| compound | space group | system | functional | result |
|---|---|---|---|---|
| Mg6AuGa | I4/mmm | - | DFT (PBEsol) | mean density of states in a window of roughly ±0.2 eV centred on EF 0.335 states/eV per atom |
| ZrVRu2 | P4/mmm | on the lattice of ZrTaRu2 | DFT (PBEsol) | mean density of states in a window of roughly ±0.2 eV centred on EF 1.252 states/eV per atom; Fermi-surface average of vF 2.008 10⁵ m/s; degree of spin polarisation around EF 11.92 %; highest spin magnetic moment among all atomic sites 0.261 Bohr magnetons |